Calculated properties

* alpha-antimony telluride, antimony-site platinum: DD-RSH-CAM (remark: this charge state isn't settled) nearest-neighbour Pt–Te distance, charge state -1 2.66 angstrom, Δr(Pt) from the lattice site, q = -1 0.21 angstrom